Task: estimate the PBEsol result for LaYRe2CSi2 (Cm, monoclinic) (lattice fixed to that of LaYFe2CSi2).
Answer: N(E) within ~0.2 eV of E_F 0.497 states/eV per atom